We ran GGA-PBEsol on an alpha-quartz SiO2(0001) slab (7.4 Å thick layer) (remark: doubtful: it includes the strain energy of another functional's geometry) and found that its surface energy per unit area is 2.29 J m⁻². When SiO2 (quartz, P3121) is measured, the mean surface energy is 0.78 J/m² (powder).
We ran GGA-PBEsol on a trigonal TiMoAlC(11-20) slab (No. 164) (7.6 Å thick layer) and found that its surface energy per unit area is 2.79 J m⁻².
We ran vdW-DF2 on a trigonal CoPdNi(11-20) slab (No. 156) (5.2 Å thick layer) (remark: doubtful: it includes the strain energy of another functional's geometry) and found that its surface energy per unit area is 1.39 J m⁻².
We ran GGA-PBEsol on a hexagonal BaSi2(11-20) slab (No. 191) (8.2 Å thick layer) and found that its surface energy per unit area is 0.51 J m⁻².
We ran GGA-PBEsol on a monoclinic CoNiGeSi(0 0 1) slab (No. 4) (13.6 Å thick layer) and found that its surface energy per unit area is 1.60 J m⁻².
We ran LDA on a rhombohedral CuAl(11-20) slab (No. 166) (8.2 Å thick layer) (remark: doubtful: it includes the strain energy of another functional's geometry) and found that its surface energy per unit area is 1.42 J m⁻².
When a rhombohedral ScVC2(11-20) slab (No. 166) (9.2 Å thick layer) is calculated with PET-OMat-S (machine-learned potential), the surface energy per unit area is 2.20 J m⁻².
We ran GGA-PBEsol on the (110) surface of L10 CuNi (P4/mmm) (15.7 Å film) and found that its surface energy per unit area is 2.29 J m⁻².